Computed values

Q: What does r²SCAN give for Ta4FeP (P4/mcc)?
A: The near-Fermi-level density of states (DOS, window half-width ≈ 0.4 eV) is 0.751 states/eV per atom.

Task: estimate the LDA result for MgNbFe$_2$ (Fm-3m).
Answer: net spin moment 0.13 μB/atom

Task: estimate the HSE06 result for antiperovskite Sr$_3$SnO.
Answer: computed band gap 0.22 eV

Q: What does MACE-MPA-0 (machine-learned potential) give for NiIrGe2 (Pmc21) (1 + 1 superlattice)?
A: The bulk modulus K is 148 GPa.

Q: What does SCAN give for Nb$_2$SiB (P6$_3$/mmc)?
A: The reflectance (589 nm) is 49.11 %, the n(589 nm) is 3.976, the k (589 nm) is 2.547, the n(193 nm) is 1.907 and the k (193 nm) is 2.463.

Task: estimate the r²SCAN result for Ba$_2$Sr$_3$Pd (Immm).
Answer: volume per atom 51.1 A^3/atom

Task: estimate the vdW-DF-cx result for Sc2Pt2Pd2ZnCd (P-4m2) (2 + 2 superlattice).
Answer: near-Fermi-level density of states (DOS, window half-width ≈ 0.4 eV) 0.449 states/eV per atom

Q: What does TM give for Rb$_2$Sn$_2$AsBi (P3m1)?
A: The computed band gap is 0.00 eV.

Task: estimate the SevenNet-0 (machine-learned potential) result for Co$_2$PtAl$_3$ (P4/mmm) (remark: doubtful: it relaxed to a cell whose proportions differ from the given one's by over 8%).
Answer: bulk modulus K 179 GPa

Task: estimate the PBEsol result for alpha-PbO2-type SnO$_2$ (remark: doubtful: two programs disagree under PBEsol).
Answer: reflectance (589 nm) 15.53 %, n(589 nm) 2.286 and k (193 nm) 0.729
As measured, SnO2 (P42/mnm) has a refractive index of 2 (mean index).

Task: estimate the PBEsol result for TaIr (P4/mmm).
Answer: heat of formation -0.58 eV per atom

Q: What does rMGGAC give for CrWB$_8$ (P2/m) (superlattice with a 1 + 1 repeat)?
A: The near-Fermi-level density of states (DOS, window half-width ≈ 0.4 eV) is 0.125 states/eV per atom.

Q: What does r²SCAN give for Nb$_2$V$_2$CrMoAl$_2$ (Pm) (superlattice with a 1 + 1 repeat) (remark: doubtful)?
A: The net spin moment is 0.07 μB/atom.

Task: estimate the PBEsol result for TiAlRu (Pmma) (2 + 2 superlattice).
Answer: Debye temperature derived from elastic moduli 426.8 K

Task: estimate the GAM result for HfNbPt$_2$Ge$_2$ (Pmn2$_1$) (remark: doubtful: it includes the strain energy of another functional's geometry).
Answer: heat of formation -0.69 eV per atom

Q: What does OFR2 give for Th2CuAgP2O2 (P-4m2)?
A: The reflectance (589 nm) is 45.37 %, the n(589 nm) is 4.629, the k (589 nm) is 1.485, the n(193 nm) is 2.171 and the k (193 nm) is 1.833.

Q: What does OFR2 give for WPd$_2$Cd (R-3m) (remark: doubtful: it includes the strain energy of another functional's geometry)?
A: The heat of formation is -0.03 eV per atom.

Task: estimate the PBEsol+SOC result for LuNbCo4 (F-43m).
Answer: near-Fermi-level density of states (DOS, window half-width ≈ 0.4 eV) 1.266 states/eV per atom

Q: What does HSE06 give for ZrNiGe (Pnma)?
A: The near-Fermi-level density of states (DOS, window half-width ≈ 0.4 eV) is 0.224 states/eV per atom.

Task: estimate the r²SCAN result for Zn$_2$C$_3$ (C2/m).
Answer: directional harmonic mean hole mass ⟨1/m$_h$*⟩⁻¹ 0.511 m₀

Task: estimate the rev-vdW-DF2 result for a sheet of CdBr2 (two layers, turned 180°, Br over Cd).
Answer: VBM depth below vacuum 7.35 eV

Task: estimate the MS2 result for HfTiGe$_2$O$_8$ (P2/c) (superlattice with a 2 + 2 repeat).
Answer: directional harmonic mean hole mass ⟨1/m$_h$*⟩⁻¹ 3.078 m₀

Q: What does HSE06 give for ZnSiSbAs (I2$_1$2$_1$2$_1$) (superlattice with a 1 + 1 repeat)?
A: The heat of formation is -0.13 eV per atom.

Q: What does PBEsol+DMFT give for V$_2$Cr$_2$GaSnC$_2$ (P-3m1) (superlattice with a 2 + 2 repeat)?
A: The highest long-lived on-site d-electron moment in the paramagnetic (PM) phase is 0.604 μB, the maximum instantaneous local moment of a d shell is 2.015 μB and the quasiparticle mass enhancement is 1.383.